{"formula": "Sr₂NiZn₂P₃", "sg": "P6₃/mmc, #194", "case": "Ba substituting for Sr (Ba_Sr), 1 in 12", "xc": "r²SCAN", "substitution energy [eV]": 0.34}
{"formula": "BaYSe₂F", "sg": "P4/mmm, #123", "case": "In substituting for Y (In_Y), 1 in 8", "xc": "HSE06", "substitution energy [eV]": 4.89}
{"formula": "ScAg3As2O8", "sg": "C2/m", "case": "N substituting for O (site 1 of 3), 1 in 16", "xc": "r²SCAN", "substitution energy [eV]": 4.46}
{"formula": "NbW3S7Se", "sg": "Cm", "case": "Sb substituting for S (site 4 of 7), 1 in 14", "xc": "rev-vdW-DF2", "remark": "doubtful: it includes the strain energy of another functional's geometry", "substitution energy [eV]": 2.72}
{"formula": "B1 scandium monoselenide", "case": "Pd substituting for Sc (Pd_Sc), 1 in 16", "xc": "HSE06", "remark": "doubtful", "substitution energy [eV]": 0.52}
{"formula": "In2Ga2P3As", "sg": "Fmm2", "case": "Al substituting for Ga, 1 in 8", "xc": "HSE06", "substitution energy [eV]": -0.44}
{"formula": "Ag5Al3", "sg": "P-4m2", "case": "Ga substituting for Al (next to 8 Ag and 4 Al), 1 in 12", "xc": "WC", "remark": "doubtful: it includes the strain energy of another functional's geometry", "substitution energy [eV]": 0.19}
{"formula": "rock salt niobium(IV) carbide", "sg": "Fm3̄m, #225", "case": "S substituting for C (S_C), 1 in 27", "xc": "r²SCAN", "remark": "doubtful", "substitution energy [eV]": 0.54}
{"formula": "Co₄PdSe₈", "sg": "I4̄m2, #119", "case": "Al substituting for Co (Al_Co), 1 in 8", "xc": "r²SCAN+rVV10", "remark": "doubtful: it includes the strain energy of another functional's geometry", "substitution energy [eV]": -0.93}
{"formula": "Mg₃In₂Sn₃", "sg": "P1̄, #2", "case": "Bi substituting for Sn (Bi_Sn) (next to 4 In, 6 Mg and 2 Sn), 1 in 12", "xc": "HSE06", "remark": "doubtful: the cells may differ in a second way, such as a distortion that only some of them made, so their differences needn't come from the stated change", "substitution energy [eV]": -0.04}
{"formula": "SrCa₃Hf₄O₁₂", "sg": "Pm, #6", "case": "Ba substituting for Ca (Ba_Ca) (site 2 of 3), 1 in 6", "xc": "PBEsol", "substitution energy [eV]": 0.55}
{"formula": "distorted 1T-niobium(IV) telluride", "case": "Au substituting for Nb (Au_Nb) (site 2 of 2), 1 in 9", "xc": "vdW-DF2", "remark": "doubtful: it includes the strain energy of another functional's geometry", "substitution energy [eV]": 1.44}